DFT results

r2SCAN+rVV10 gives a C atom (bonded to 2 H, N and C; C-N 1.41 Å, C-C 1.52 Å) of intact adsorbed trimethyl(pyrrolidino)silane on (2×2)-O/Ru(0001) (0.25 ML, hcp hollow) (coverage 0.99 × 10¹⁴ cm⁻²) a shortest C–H bond length of 1.09 angstrom, a longest C-H bond distance of 1.20 angstrom and a height h above the top non-H atom of the adsorbate-free slab of 1.9 angstrom.

r2SCAN+rVV10 predicts that a C atom (in C4H10Al; bonded to 2 H, C and Al; C-C 1.53 Å, C-Al 2.01 Å) of the adsorbed product of the step O-H* + AlEt3 → O-AlEt2* + C2H6 on hydroxylated monoclinic HfO2(-111), with 2.3 terminal OH and 2.3 bridging OH per nm² (coverage 0.76 per nm²) (remark: the product may have lower forms) has a shortest C–H bond length of 1.10 angstrom, a longest C-H bond distance of 1.11 angstrom and a height h above the top non-H atom of the adsorbate-free slab of 1.3 angstrom.

r2SCAN+rVV10 predicts that a C atom (bonded to 2 H and 2 C; one of 2 alike) of intact adsorbed BuNH2 on dehydrated a-SiO2 (strained, exposed Si sites, 1.4 free OH nm⁻²) (coverage 0.69 × 10¹⁴ cm⁻²) (remark: one small patch, and a learned potential made the glass; the surface is metastable, as it has a lower form) has a shortest C–H bond length of 1.09 angstrom, a longest C-H bond distance of 1.10 angstrom, a shortest C–C bond of 1.52 angstrom, a largest bonded C–C distance of 1.53 angstrom and a height h above the top non-H atom of the adsorbate-free slab of 0.6 angstrom.

r2SCAN+rVV10 gives a C atom (in C3H9Si; bonded to 3 H and Si; one of 3 alike) of the adsorbed product of the step SiHMe3 → SiMe3* + H* on bare Ir(111) slab (coverage 0.98 × 10¹⁴ cm⁻²) (remark: the product may have lower forms) a shortest C–H bond length of 1.09 angstrom, a longest C-H bond distance of 1.10 angstrom, a carbon–silicon bond length of 1.88 angstrom and a height h above the top non-H atom of the adsorbate-free slab of 3.3 angstrom.